First-principles data

Calculations on NiPtAu2Ag4 (Pm) (+3% biaxial strain in the (001) plane) with rMS-RPBEl yield a theoretical E_gap of 0.0 eV.
With GFN1-xTB (tight binding), we obtain for tungsten triselenide (No. 221) an average DOS within approximately ±0.2 eV of the Fermi level of 0.664 states/eV per atom, a ⟨vF⟩ of 2.992 10⁵ m/s and an energy relative to the P4/mbm phase of 60.07 meV/atom.
With optB86b-vdW, we obtain for Bi3 In1 S6 (No. 160) a theoretical smallest valence-to-conduction band gap at the same k-point of 0.881 eV.
With SevenNet-0 (machine-learned potential), we obtain for Cd1 Cl6 Cr1 Tl1 (No. 149) an incompressibility of 20 GPa.
Calculations on Ca2 O5 Ti2 (No. 123) with r²SCAN yield an average DOS within approximately ±0.2 eV of the Fermi level of 0.295 states/eV per atom.
With r²SCAN, we obtain for Co1 In1 Mg1 Pt1 (No. 123) a V/N of 15 A^3/atom.
With B3PW91, we obtain for Cu2 Fr1 Li1 Na2 P2 (No. 12) a theoretical smallest valence-to-conduction band gap at the same k-point of 1.812 eV and a median energy of optical excitations of 4.319 eV.
Calculations on Al1 Ba1 O6 Ti2 (No. 8) (uniaxially strained by +2% along [001]) with MACE-MPA-0 (machine-learned potential) yield a strain energy of 3.617 meV/atom and an axial stress under uniaxial loading (tensile positive) of 4.988 GPa.
Calculations on Se4 Ta1 Zr1 (No. 12) with r2SCAN+rVV10 yield a lattice parameter along the a axis of 13.96 angstrom, a lattice parameter b of 3.622 angstrom, a unit-cell parameter c of 6.308 angstrom, a density of 6.843 g cm⁻³, a nearest-neighbor distance averaged over all atoms of 2.618 angstrom and a ∠(a, c) of the conventional cell of 116.5 deg.
Calculations on Ir1 Sc6 Se1 Te1 (No. 190) with r²SCAN yield a formation energy per atom of -1.0 eV per atom.
With optB88-vdW, we obtain for C2 N3 Ta2 W3 (No. 38) (-1.5% (010) biaxial strain) an average DOS within approximately ±0.2 eV of the Fermi level of 0.193 states/eV per atom.
With HSE06, we obtain for Be1 Cd2 Pb2 Se5 (No. 8) a theoretical E_gap of 1.7 eV.
With GGA-PBEsol, we obtain for K2BaTa2O7 (I4/mmm) an incompressibility of 107 GPa.
Calculations on calcium pyroantimonate (No. 4) with r2SCAN+D3(BJ)-ATM (remark: doubtful) yield an average electronic part of the relative permittivity of 3.914 and a long-wavelength index of refraction (isotropic average) of 1.978.
Calculations on Ta4Fe5Ge (P4/mmm) (on the lattice of V4Fe5Ge) with GGA-PBEsol yield a spectral reflectance at 589 nm of 57.13 %, a n at 589 nm of 4.442, an optical constant k at λ = 589 nm of 3.439, a n at 193 nm of 2.320 and an optical constant k at λ = 193 nm of 2.911.
With GGA-PBEsol, we obtain for Nb2 Ru1 (No. 139) a spectral reflectance at 589 nm of 60.79 %, a n at 589 nm of 4.217, an optical constant k at λ = 589 nm of 3.975, a n at 193 nm of 1.006 and an optical constant k at λ = 193 nm of 2.844.